Task: estimate the r2SCAN meta-GGA result for VPd₆Al [P4/mmm].
Answer: C11 238 GPa, C12 161 GPa, C13 160 GPa, C33 231 GPa, C44 104 GPa and C66 105 GPa

Task: estimate the r2SCAN meta-GGA result for Ag₅Se₂F [Cm] (remark: elastically unstable).
Answer: C11 97.7 GPa, C12 48.3 GPa, C13 62.1 GPa, C22 100 GPa, C23 36.8 GPa and C33 70.5 GPa

Task: estimate the r2SCAN meta-GGA result for Nb₆RhPd [I4/mmm].
Answer: C11 253 GPa, C12 193 GPa, C13 141 GPa, C33 287 GPa, C44 44.8 GPa and C66 23.1 GPa

Q: What does r2SCAN meta-GGA give for Pd₄Pt₃Ga [C2/m]?
A: The C44 is 63.1 GPa, the C55 is 34.3 GPa, the C66 is 79.0 GPa, the C15 is -23.6 GPa, the C25 is -0.5 GPa and the C35 is 29.9 GPa.

Task: estimate the r2SCAN meta-GGA result for La3Ni2P2N3 [I4/mmm].
Answer: C11 245 GPa, C12 93.2 GPa, C13 94.5 GPa, C33 321 GPa, C44 84.8 GPa and C66 75.0 GPa

Task: estimate the r²SCAN+U result for Mn2Nb2O7 [C2/m].
Answer: C11 229 GPa, C12 94.9 GPa, C13 100 GPa, C22 101 GPa, C23 77.6 GPa and C33 162 GPa

Q: What does r²SCAN+rVV10 give for C₈H₆N₃NaO₂ [C2/c]?
A: The C46 is 2.1 GPa.

Q: What does r²SCAN+rVV10 give for Y₆BiSb₂Se₃ [C2/m]?
A: The C44 is 76.3 GPa, the C55 is 35.3 GPa, the C66 is 33.3 GPa, the C15 is 19.2 GPa, the C25 is -12.0 GPa and the C35 is -9.3 GPa.

Task: estimate the r²SCAN+rVV10 result for Na₂Ni(CN)₄·3H₂O [P1̄].
Answer: C45 2.2 GPa, C46 0.2 GPa and C56 1.2 GPa

Task: estimate the r2SCAN meta-GGA result for Mo3Al2Ge4 [C2].
Answer: C44 123 GPa, C55 112 GPa, C66 135 GPa, C15 3.1 GPa, C25 -2.6 GPa and C35 6.4 GPa

Task: estimate the r2SCAN meta-GGA result for MnTiVSe₄ [Cm].
Answer: C11 104 GPa, C12 30.7 GPa, C13 34.9 GPa, C22 122 GPa, C23 37.2 GPa and C33 113 GPa

Q: What does r²SCAN+U give for CoFeTa₄O₁₂ [Cmmm]?
A: The C44 is 83.9 GPa, the C55 is 79.1 GPa and the C66 is 45.6 GPa.

Q: What does r²SCAN+rVV10 give for La₆SeS₅ [C2/m]?
A: The C11 is 138 GPa, the C12 is 47.5 GPa, the C13 is 69.5 GPa, the C22 is 139 GPa, the C23 is 70.1 GPa and the C33 is 115 GPa.

Q: What does r2SCAN meta-GGA give for YBi₇Ti₆O₂₄ [P1]?
A: The C24 is 7.0 GPa, the C25 is 0.9 GPa, the C26 is -4.2 GPa, the C34 is 8.3 GPa, the C35 is 1.5 GPa and the C36 is -2.0 GPa.

Task: estimate the r2SCAN meta-GGA result for Y7Au2Te2 [Imm2].
Answer: C11 99.3 GPa, C12 52.8 GPa, C13 46.6 GPa, C22 106 GPa, C23 40.8 GPa and C33 93.4 GPa

Task: estimate the r2SCAN meta-GGA result for PtAu₅ [C2/m].
Answer: C46 -8.8 GPa

Q: What does r²SCAN+rVV10 give for Mn(O₂)F₄ [P1̄]?
A: The C45 is 1.0 GPa, the C46 is -1.6 GPa and the C56 is 4.2 GPa.

Q: What does r2SCAN meta-GGA give for CuSi₂P₃ [Cc]?
A: The C11 is 210 GPa, the C12 is 60.6 GPa, the C13 is 49.0 GPa, the C22 is 208 GPa, the C23 is 48.7 GPa and the C33 is 214 GPa.

Q: What does r2SCAN meta-GGA give for Zn2(PO4)(OH) [P-1]?
A: The C24 is -1.2 GPa, the C25 is 17.7 GPa, the C26 is 6.3 GPa, the C34 is -1.6 GPa, the C35 is 20.9 GPa and the C36 is 9.4 GPa.

Task: estimate the r2SCAN meta-GGA result for In₃SnO₆ [R3̄].
Answer: C15 12.3 GPa

Q: What does r2SCAN meta-GGA give for CrMnFe₂ [F4̄3m]?
A: The C11 is 182 GPa, the C12 is 86.6 GPa and the C44 is 106 GPa.

Q: What does r2SCAN meta-GGA give for Ca₂Pd₃Ga₄Ge [P4̄m2]?
A: The C11 is 103 GPa, the C12 is 62.1 GPa, the C13 is 82.6 GPa, the C33 is 130 GPa, the C44 is -0.1 GPa and the C66 is 20.0 GPa.

Q: What does r2SCAN meta-GGA give for SrAu₄Sb [F4̄3m]?
A: The C11 is 120 GPa, the C12 is 82.7 GPa and the C44 is 20.9 GPa.

Task: estimate the r2SCAN meta-GGA result for MgZrCoRh [F4̄3m].
Answer: C11 194 GPa, C12 99.1 GPa and C44 69.6 GPa